When Si diffusion along the Σ3(112)[1-10] symmetric tilt GB in fcc Ir is calculated with DFT (PBEsol) (remark: the same calculation in r2SCAN missed its lab check), the activation enthalpy of diffusion in the [1-10] direction, including any defect formation enthalpy is 2.49 eV and the activation enthalpy of diffusion in the [11-1] direction, including any defect formation enthalpy is 3.00 eV.

When the aqueous cleavage of the Si-N bond of SiF3-NHBH2 (a cluster model of SiBN) by acid hydrolysis with H3O⁺ (3 further explicit waters, etchant at 1 mol/L, associative path) is calculated with DLPNO-CCSD(T)/CBS//B3LYP-D4 plus ωB97M-V/SMD solvation (remark: this method missed its lab check; probably too high, as the hydronium must stay beside the bond), the ΔG(separated reactants → adduct IM3) at 25 °C is 48.3 kJ mol⁻¹, the ΔG(TS4) vs. separated reactants (Si-N breaks, H transfer, 25 °C) is 86.7 kJ mol⁻¹ and the ΔG_PC relative to isolated reactants (T = 25 °C) is 8.9 kJ mol⁻¹.

When the gas-phase dissociation Zr(OMe)4(NCMe) → Zr(OMe)4 + MeCN (NCMe: acetonitrile) is calculated with B2GP-PLYP-D3(BJ)//ωB97X-D3(BJ) (remark: not checked against measurements), the 0 K bond dissociation energy is 0.29 eV.

When Hf(N(CH3)2)2(NH2)Cp adsorbed on Hf/N-terminated HfN(100) is calculated with rev-vdW-DF2, the largest C-C bond length inside the adsorbate is 1.42 Å.